| Compound | Space group | System | Method | Result |
|---|---|---|---|---|
| Ba2CoAl | R3m | - | SOGGA | density of states within about 0.2 eV of the Fermi level 1.091 states/eV per atom; mean Fermi velocity 2.160 10⁵ m/s |
| PdCo2Sn2 | Pmma | - | MACE-MPA-0 (machine-learned potential) | shear modulus (Hill average) 55.39 GPa; Young's modulus (Hill average) 145.6 GPa; Poisson's ratio (Hill average) 0.314; longitudinal speed of sound in a polycrystal 4.614 km/s; transverse speed of sound in a polycrystal 2.403 km/s; elastic Debye temperature 317.8 K |
| C2I4O2Pt2 | C2/c | -0.8% biaxial strain parallel to (010) | sX-LDA | calculated smallest direct gap 2.163 eV |
| Li2ScGaSe2Te2 | P1 | - | HSE06 hybrid DFT | calculated smallest direct gap 2.073 eV |